DFT results

Calculations on Mg₄HfZr₃Cu₃AgIn₄ [R3m, rhombohedral] with PBEsol yield a mixing energy relative to Mg₄Hf₄Cu₃AgIn₄ and Mg₄Zr₄Cu₃AgIn₄ in the P-43m structure of -1.232 meV atom⁻¹.